Calculated properties

Formula  Symmetry  System  Functional  Remark  Result
Al adatom (on Se face) on free-standing Janus 2H-WSSe monolayer  -  -  r2SCAN+rVV10  not checked against measurements  binding energy of the free neutral atom to the sheet (positive if bound) 0.93 eV
polar o-phase (Pca21) Hf<sub>0.5</sub>Zr<sub>0.5</sub>O<sub>2</sub> (001) film with 6 layers of metal ions and vacuum on both sides  -  (1×2) slab polarized along c, alternating planes of hafnium and zirconium, 1 O²⁻ per 53 Å² cell taken from the negative face and placed on the positive face  PBEsol on r2SCAN+rVV10 geometries  not checked against measurements; it may have no barrier to the lower form; rough, as the bare film leaves this phase; only metastable  (E − E<sub>bare</sub>)/N for N charge pairs placed on the film's surfaces 2.700 eV
hydrogen interstitial in low-density a-InGaZnO<sub>4</sub> with a density of 4.75 g cm⁻³  -  sample #7, 168 atoms  r2SCAN + transition-state theory  a learned potential made the glass; not checked against measurements  proton/deuteron diffusivity ratio (100 °C) 1.6; proton/deuteron diffusivity ratio (200 °C) 1.6; proton/deuteron diffusivity ratio (300 °C) 1.6; proton/deuteron diffusivity ratio (400 °C) 1.5
cubic La<sub>2</sub>O<sub>3</sub>  -  point defect W<sub>i</sub>  DD-RSH-CAM  a lower state may be missing; a charge may not be stable; this method missed its lab check on levels  zero-phonon line energy E<sub>ZPL</sub> for capture of a hole by the defect with charge +4 3.27 eV; d<sub>FC</sub> (hole capture, initial charge state +4) 1.31 eV; mean phonon energy ħω for hole capture at q = +4 65 meV; lower limit on the Huang–Rhys factor for hole capture by a center of charge +4 20.1; classical barrier for nonradiative hole capture in charge state +4 0.73 eV; PL peak position for radiative hole capture by the +4 charge state 1.96 eV
PtMg<sub>3</sub>  P6<sub>3</sub>cm  r²SCAN geometry  r2SCAN+SOC + Boltzmann transport with a constant mean free path  not checked against measurements  three-axis average of the transverse orbital MR at a field-mean free path product of 100 T nm 8.6 %; three-axis average of the transverse orbital MR at a field-mean free path product of 1000 T nm 140 %; orbital Δρ/ρ (B ∥ I, three-axis average, Bℓ = 100 T nm) 3.1 %; orbital Δρ/ρ (B ∥ I, three-axis average, Bℓ = 1000 T nm) 37 %
O migration toward the Al/Ni-terminated (110) face of NiAl from just beneath it  -  initial state: most stable site 2.15–4.3 Å deep, final state: most stable subsurface site down to 2.15 Å, moving atom: the most weakly adsorbed of 4 O per cell (5.7 nm⁻²), others remain adsorbed  RPBE on rescaled rev-vdW-DF2 geometries  not checked against measurements; not the effective barrier, as the route passes a lower minimum that would trap the atom  E<sub>TS</sub> − E<sub>IS</sub> without zero-point energy 0.25 eV
ordered In<sub>0.25</sub>Al<sub>0.75</sub>P  P-43m  point defect Si<sub>Al</sub>, atomically ordered alloy  r2SCAN  -  silicon Bader net charge at a total defect charge of +1 2.01 e
Al(CH<sub>3</sub>)<sub>2</sub>Cl* → Al(CH<sub>3</sub>)<sub>2</sub>* + Cl* step on Al<sub>3</sub>Ti(110) with Al termination and 10.0 Cl per nm² preadsorbed  -  1.4 nm² surface supercell  harmonic transition-state theory on RPBE//rev-vdW-DF2  the surface itself rearranges; counts from the reactant's rearranged layer; may include a further rebuilding of the surface; may be too fast, as any rise to the separated fragments isn't counted  log10 of the reactive sticking coefficient at 300 °C, neglecting site blocking by the layer -49.6